| Formula | Symmetry | Theory | Result |
|---|---|---|---|
| CmP3O9 | C2221 | DFT (r2SCAN) | sizes of spin moments (with spin-orbit coupling, Cm) 6.30 μB |
| HfNbTe₄ | C2/m | r2SCAN+rVV10 | sizes of spin moments (with spin-orbit coupling, Nb) 0.50 μB; net spin moment (with spin-orbit coupling) 0.67 μB per formula unit |
| TaMn₁₂ | Fmm2 | DFT (r2SCAN) | sizes of spin moments (with spin-orbit coupling, Ta) 0.19 μB; net spin moment (with spin-orbit coupling) 2.54 μB per formula unit |
| BaCuHgF₆ | C2 | DFT (r2SCAN) | sizes of spin moments (with spin-orbit coupling, Cu) 0.76 μB; net spin moment (with spin-orbit coupling) 1.00 μB per formula unit |
| K3Ce2ThS6 | C2/m | r2SCAN+rVV10 | sizes of spin moments (with spin-orbit coupling, Ce) 1.08 μB |
| Rb₂ScPaS₄ | P2/m | r2SCAN+rVV10 | sizes of spin moments (with spin-orbit coupling, Sc) 0.20 μB; sizes of spin moments (with spin-orbit coupling, Pa) 0.96 μB |
| KPuO₂(CO₃) | P6₃/mmc | r2SCAN+U | sizes of spin moments (with spin-orbit coupling, Pu) 2.33 μB |
| La₃NpP₂N₈ | P-3m1 | DFT (r2SCAN) | sizes of spin moments (with spin-orbit coupling, Np) 1.72 μB |
| Pb₂CrUO₆ | C2/m | r2SCAN+U | sizes of spin moments (with spin-orbit coupling, Cr) 2.44 μB; sizes of spin moments (with spin-orbit coupling, U) 0.78 μB |
| Ra₃Mn₂O₈ | R-3m | r2SCAN+U | sizes of spin moments (with spin-orbit coupling, Mn) 1.53 μB |
| Tl2MnCr3F12 | R-3m | r2SCAN+U | sizes of spin moments (with spin-orbit coupling, Mn) 4.25 μB; sizes of spin moments (with spin-orbit coupling, Cr) 2.67 μB; net spin moment (with spin-orbit coupling) 5.00 μB per formula unit |
| Ni₃Ir | Pm-3m | DFT (r2SCAN) | sizes of spin moments (with spin-orbit coupling, Ni) 0.90 μB; sizes of spin moments (with spin-orbit coupling, Ir) 0.67 μB; net spin moment (with spin-orbit coupling) 3.23 μB per formula unit |
| Ba₃Pt₂ScO₉ | P-3m1 | DFT (r2SCAN) | sizes of spin moments (with spin-orbit coupling, Pt) 0.00 μB; net spin moment (with spin-orbit coupling) 0.00 μB per formula unit |
| YbFe2Si2 | I4/mmm | DFT (r2SCAN) | sizes of spin moments (with spin-orbit coupling, Yb) 0.25 μB; sizes of spin moments (with spin-orbit coupling, Fe) 2.47 μB; net spin moment (with spin-orbit coupling) 4.44 μB per formula unit |
| K₄TlCe₃Se₈ | R-3m | r2SCAN+rVV10 | sizes of spin moments (with spin-orbit coupling, Ce) 0.78 μB; net spin moment (with spin-orbit coupling) 2.36 μB per formula unit |
| Ta₂Cr₄Ge₃C₃ | C2/c | DFT (r2SCAN) | sizes of spin moments (with spin-orbit coupling, Cr) 1.69 μB |
| NiRhPtGa | I-4m2 | DFT (r2SCAN) | sizes of spin moments (with spin-orbit coupling, Ni) 0.99 μB; sizes of spin moments (with spin-orbit coupling, Rh) 0.41 μB; sizes of spin moments (with spin-orbit coupling, Pt) 0.17 μB; net spin moment (with spin-orbit coupling) 1.48 μB per formula unit |
| FeIr₂Pt | C2/m | DFT (r2SCAN) | sizes of spin moments (with spin-orbit coupling, Fe) 3.23 μB |
| Y3CmV4O16 | C222 | DFT (r2SCAN) | sizes of spin moments (with spin-orbit coupling, Cm) 6.23 μB; net spin moment (with spin-orbit coupling) 6.83 μB per formula unit |
| CuUCl₅ | C2/c | r2SCAN+U | sizes of spin moments (with spin-orbit coupling, U) 1.81 μB; net spin moment (with spin-orbit coupling) 1.90 μB per formula unit |
| Mn₂FeAuN | P4/mmm | DFT (r2SCAN) | sizes of spin moments (with spin-orbit coupling, Mn) 3.29 μB; sizes of spin moments (with spin-orbit coupling, Fe) 2.44 μB; net spin moment (with spin-orbit coupling) 9.86 μB per formula unit |
| RbTl₂TiCl₆ | P-1 | r2SCAN+U+rVV10 | sizes of spin moments (with spin-orbit coupling, Ti) 0.83 μB; net spin moment (with spin-orbit coupling) 1.00 μB per formula unit |
| Rb₂InNpBr₆ | P2₁/c | r2SCAN+rVV10 | sizes of spin moments (with spin-orbit coupling, Np) 3.62 μB; net spin moment (with spin-orbit coupling) 3.88 μB per formula unit |
| ZnCrPuO₆ | P-31c | r2SCAN+U | sizes of spin moments (with spin-orbit coupling, Cr) 2.25 μB; sizes of spin moments (with spin-orbit coupling, Pu) 1.47 μB; net spin moment (with spin-orbit coupling) 3.93 μB per formula unit |
| Fr₂KEuBr₆ | Fm-3m | r2SCAN+rVV10 | sizes of spin moments (with spin-orbit coupling, Eu) 6.18 μB; net spin moment (with spin-orbit coupling) 5.99 μB per formula unit |
| CsRbNpO4 | I4mm | DFT (r2SCAN) | sizes of spin moments (with spin-orbit coupling, Np) 0.88 μB |
| Sc2Co2Sn | Cmmm | DFT (r2SCAN) | sizes of spin moments (with spin-orbit coupling, Sc) 0.20 μB; sizes of spin moments (with spin-orbit coupling, Co) 1.33 μB; net spin moment (with spin-orbit coupling) 1.78 μB per formula unit |
| Rb₃La₃PuO₈ | R-3m | DFT (r2SCAN) | sizes of spin moments (with spin-orbit coupling, Pu) 3.37 μB; net spin moment (with spin-orbit coupling) 3.83 μB per formula unit |
| Ba2LaUO6 | R-3 | r2SCAN+U | sizes of spin moments (with spin-orbit coupling, U) 0.84 μB |
| BiCoRhO₆ | P312 | r2SCAN+U | sizes of spin moments (with spin-orbit coupling, Rh) 0.54 μB; net spin moment (with spin-orbit coupling) 1.30 μB per formula unit |
| TlMnSbS₃ | P2₁/m | r2SCAN+rVV10 | sizes of spin moments (with spin-orbit coupling, Mn) 4.00 μB |
| NaPb₂VF₈ | P-1 | r2SCAN+U | sizes of spin moments (with spin-orbit coupling, V) 1.53 μB |